Computed values

formula & symmetry & case & method & remark & result \\
\hline
Ru interstitial in a-WO$_{3}$ & - & charge state +1, E$_{F}$ at midgap, averaged over the lowest-energy site of each cell & HSE06 on r2SCAN geometries & not checked against measurements; a learned potential made the glass; charge or spin leaves the guest in some cells; an electronic state is unsure; the glass settled further in some cells; this method may prefer other sites & formation energy with μ_Ru set to the energy of an isolated Ru atom -5.70 eV \\
alpha-Al2O3 & R-3c & Ge on Al's site next to Zr on Al's site, charge +1, spin 1/2, about C3 symmetry, nucleus: O with 2 Al at 1.82 to 1.83 Å and 1 Zr at 2.08 Å, 2.34 Å from the atom with the most spin, mean of 3 alike & HSE06 & this charge is never the stable one & Fermi contact hyperfine coupling a$_{iso}$ of ¹⁷O -72.9 MHz; ¹⁷O dipolar hyperfine coupling T (A∥ = a$_{iso}$ + 2T) -19.6 MHz; net spin within the atom's Voronoi cell 0.121 electrons; net s-electron spin within the atom's projector augmented-wave sphere 0.009 electrons; atomic p spin population ρ$_{p}$ (PAW sphere) 0.093 electrons \\
SiO$_{2}$(101) (α-cristobalite, 4.9 NH$_{2}$ nm⁻²) & - & surface N atom (bonded to 2 H, and to O of the adsorbate; accepting an H bond from N, donating an H bond to N; 0.4 Å above the adsorbate-free surface's top heavy atom) beside reacted atomic O (turned into H2NO (with NH2 from the slab, on Si)), areal coverage of 0.61 per square nanometer & r2SCAN+rVV10 & one of several forms of this termination; the surface is metastable, as it has a lower form; other products may be lower & minimum bond distance r$_{min}$(N–H) 1.02 Å; longest N–H bond length 1.03 Å; N(surface)-O(adsorbate) bond distance 1.45 Å; H···A hydrogen-bond length (accepted from N) 2.00 Å; hydrogen-bond distance from the donated H to the N acceptor 2.05 Å \\
Ru(10$\bar{1}$0) at a terrace loading of 9.8 F/nm² & - & etch step *RuO2 + *F → RuO2F(g) (the Ru is an adatom, and takes F from the terrace), in-plane supercell area: 0.92 nm2 & r2SCAN+rVV10 & r2SCAN+rVV10's magnetism here may be an artefact & r(Ru-F) at the TS, bond formed 2.38 Å; Ru-F separation at the saddle point (bond broken in the reaction) 2.06 Å; lower bound on the imaginary frequency of the transition state 94 cm-1 \\
boron nitride (BN) & F$\bar{4}$3m & $\mathrm{H_{i}}$–$\mathrm{Mg_{B}}$ pair, net charge 0, approximate point group C3v & PBEsol at r2SCAN's lattice & - & H–N bond length at the defect 1.012 Å; H···A distance (A = nearest acceptor faced by the defect H, here N) 1.698 Å \\
hydroxylated hexagonal La2O3(0001), with 10.0 OH per nm² & - & etch step *La + *OH + HF(g) → *La-F + H2O(g) (HF turning OH into H2O), lateral cell size: 1.20 nm² & HSE06-D3(BJ)//r2SCAN+rVV10 & not checked against measurements; a better way to the gas may need less; a higher saddle may lie on the way; the saddle covers only a later part of the step; the surface has many forms, and lower ones may exist; the surface is metastable, as it has a lower form & maximum energy increase from any state to any later state along the reaction path, counting desorption 1.00 eV \\
monoclinic hafnium oxide & P2$_{1}$/c & $\mathrm{Sr_{Hf}}$–$\mathrm{Sn_{Hf}}$ pair, charge -1, spin 1/2, about C1 symmetry, nucleus: Hf with 7 O at 2.03 to 2.29 Å, 2.14 Å from the atom with the most spin & DD-PBE0 on HSE06 geometries & this charge is never the stable one & net spin within the atom's Voronoi cell 0.000 electrons \\
reaction NiCp2* → Ni(Cp)* + (Cp)* on Ni/Si-terminated NiSi(111) precovered with 2.6 N(CH3)2 per nm² & - & periodic surface cell of 1.54 square nanometres & harmonic transition-state theory on r2SCAN+rVV10//rev-vdW-DF2 & the same calculation in rev-vdW-DF2 missed its lab check on clean surfaces' barriers; any barrier to entering the layer is left out; only an estimate, as no saddle converged; may be too fast, as any rise to the separated fragments isn't counted & log10 of the reactive sticking coefficient at 300 °C, neglecting site blocking by the layer -7.9 \\